Calculated properties

With PET-MAD-S 1.6 (machine-learned potential), we obtain for intermetallic NbW3 in P4/mmm (remark: without LO-TO splitting) a maximum zone-center phonon frequency (no LO-TO splitting) of 229 cm⁻¹.